Computed values

Task: estimate the r2SCAN result for Pd4Be3Si (Fd-3m).
Answer: mean atomic volume 11.8 Å^3/atom

Q: What does r2SCAN give for Ni₅N (#65)?
A: The E_form is 0.08 eV/atom.

Task: estimate the r2SCAN result for Dy₂Ru₂GaSi₃ (#11).
Answer: theoretical density 7.87 g/cc, energy above the convex hull of competing phases 23 meV atom⁻¹ and total density of states (TDOS) at EF 0.32 per eV per atom

Q: What does r²SCAN+rVV10 give for Ga₂AlN₃(010) surface (#36)?
A: The surface energy σ is 2.14 J m⁻².

Q: What does RPBE give for the (113) surface of LiPt8Cu15 (Fmmm)?
A: The RPBE E_ads(H₂O, molecular) is -0.35 eV.

Q: What does r²SCAN+rVV10 give for MoIn₃₁Sn₁₆Te₁₆ (#3)?
A: The maximum atomic magnetic moment μ_max is 2.19 Bohr magnetons, the magnetization is 0.00 T and the energy of the lowest non-ferromagnetic order relative to the ferromagnetic state is -3 meV per magnetic atom.

Q: What does r²SCAN+rVV10 give for B4 MgS?
A: The calculated bandgap energy is 4.11 eV.

Task: estimate the r²SCAN+U result for SrCaCo(PO₄)₂ (#2).
Answer: K0 84 GPa

Task: estimate the r2SCAN result for Li₅ZnNbN₄ (#59).
Answer: magnetic moment 0.00 μB per atom

Q: What does r2SCAN give for Tl2TiF6 (R-3m)?
A: The K0 is 26 GPa.

Q: What does r2SCAN give for LaNbMoAl₄ (#119)?
A: The mean atomic volume is 18.8 Å^3/atom.

Q: What does r²SCAN+rVV10 give for the (0001) surface of K2Sc4S5 (P-3m1)?
A: The surface energy σ is 0.33 J m⁻².

Q: What does r²SCAN+rVV10 give for Cs₂ZnInBi₂ (#72)?
A: The E_surf for the lowest-energy termination of the most easily formed face is 0.16 J m⁻² and the work function ϕ of the energetically favoured termination of the easiest-to-form crystal face is 1.41 eV.

Task: estimate the r2SCAN result for anti-Ruddlesden-Popper Sr₄P₂O (#139).
Answer: magnetic moment 0.00 μB per atom

Task: estimate the PBEsol result for Y₂Pt₄GaPb(011̄1) surface (#164).
Answer: surface energy σ 1.27 J m⁻²

Q: What does r²SCANh give for K₈Ba₃HgIr₄O₁₆ (#5)?
A: The theoretical density is 5.52 g/cc and the energy above the convex hull of competing phases is 65 meV atom⁻¹.

Q: What does HSE06 give for Zn₅BeGa₂Al₁₀O₂₄ (#5)?
A: The calculated bandgap energy is 5.84 eV.

Task: estimate the r2SCAN result for BaSc₄Te₆ (#10).
Answer: magnetic moment 0.00 μB per atom

Task: estimate the r²SCAN+rVV10 result for BaSr3O4 (Pm-3m).
Answer: calculated bandgap energy 2.84 eV

Q: What does HSE06 give for BaSi2O5 (Pnma)?
A: The calculated bandgap energy is 6.57 eV.

Task: estimate the r2SCAN result for Ir₂AgP₂Br (#139).
Answer: magnetic moment 0.00 μB per atom

Q: What does r2SCAN give for Zr₄PtC₃ (#194)?
A: The E_form is -0.98 eV/atom.

Task: estimate the evGW0 from r²SCAN result for GaAl₂P₃ (#36).
Answer: lowest direct quasiparticle bandgap at the evGW₀ level 3.22 eV

Task: estimate the r²SCAN+rVV10 result for KTmZrSe₄ (#14).
Answer: theoretical density 5.54 g/cc and energy above the convex hull of competing phases 11 meV atom⁻¹

Q: What does r²SCAN+rVV10, quasi-harmonic to first order give for Cs₃VTe₄ (#62)?
A: The mean linear thermal expansion coefficient at 300 K from r2SCAN is 30.3 ppm/K, the r2SCAN Grüneisen parameter γ at 300 K is 1.35 and the r2SCAN thermal pressure coefficient at 300 K is 1.23 MPa/K.

Task: estimate the r2SCAN result for Na2Mo2S3 (P-1).
Answer: magnetic moment 0.00 μB per atom

Q: What does HSE06 give for wolframite InTaO₄ (#13)?
A: The calculated minimum direct energy gap is 5.50 eV and the calculated SOC-corrected band gap is 5.32 eV.

Q: What does r2SCAN give for Ca₃SnSe₄(100) surface (#65)?
A: The surface energy σ is 0.37 J m⁻².

Q: What does r2SCAN give for HfPt5Al (P4/mmm)?
A: The E_form is -1.03 eV/atom.

Task: estimate the r²SCAN+U result for SrLaAlTiO₆ (#146).
Answer: E_form -3.57 eV/atom

Q: What does r2SCAN give for Er5Rh2B8 (Immm) (remark: 4f moments left out)?
A: The magnetic moment is 0.00 μB per atom.

Task: estimate the r²SCAN+U result for Fe₁₇V₂O₄(PO₄)₁₁ (#1) (remark: the magnetic order is undecided).
Answer: energy of the lowest non-ferromagnetic order relative to the ferromagnetic state -11.4 meV per magnetic atom